DFT results

yttrium niobium oxide (Y<sub>11</sub>Nb<sub>3</sub>O<sub>24</sub>) in P1, no. 1 | r2SCAN meta-GGA | electron Frohlich coupling: 8.48 | mean longitudinal polar phonon: 70 meV